Simulation summary

| formula | symmetry | case | theory | remark | result |
|---|---|---|---|---|---|
| GaSmSe2 | Pm | - | PBEsol+SOC | - | mean density of states in a window of roughly ±0.2 eV centred on EF 2.246 states/eV per atom; largest on-site spin moment 5.267 μ_B; magnitude of the largest atomic orbital magnetic moment 2.014 μ_B |
| GaHg2AgSe4 | I-42m | - | DFT-HSE06 | - | mean atomic volume 27 Å^3/atom |
| CaNiPd | Imma | - | DFT-PBEsol | - | bulk modulus K 107 GPa |
| Rb2HOBr | P21/m | -0.5% uniaxial strain along [001] | DFT-PBEsol | - | ΔE vs. the undeformed cell 0.046 meV per atom; longitudinal stress in uniaxial tension (+) or compression (−) -0.115 GPa |
| calcium hafnate | R-3 | - | DD-RSH-CAM | - | calculated energy gap 8.1 eV |
| CdCu2SiSeSTe2 | P1 | - | HISS | - | calculated energy gap 2.0 eV |
| SnLa2N | R-3m | - | SevenNet-l3i5 (machine-learned potential) | - | E_f -1.0 eV atom⁻¹ |
| HgZn2Te3 | C2221 | - | PET-OMat-S (machine-learned potential) | - | bulk modulus K 39 GPa |
| Zn2AuRu | Fm-3m | on the lattice of RuCuZn2 | DFT-r2SCAN | - | mean density of states in a window of roughly ±0.2 eV centred on EF 0.323 states/eV per atom; Fermi velocity averaged over the Fermi surface 6.386 10⁵ m/s; orientationally averaged unscreened plasma frequency 5.636 eV; ⟨ρλ⟩ (orientational average) 11.62 10⁻¹⁶ Ω m² |
| InTaHf2C | P4/mmm | - | DFT-PBEsol | without LO-TO splitting | highest-frequency Γ mode without LO–TO splitting 687 1/cm |
| GaAl2In2Sb4As | Imm2 | - | SevenNet-l3i5 (machine-learned potential) | - | mean atomic volume 31 Å^3/atom |
| Mo2NbTa3 | P4/mmm | - | SevenNet-0 (machine-learned potential) | - | mean atomic volume 17 Å^3/atom |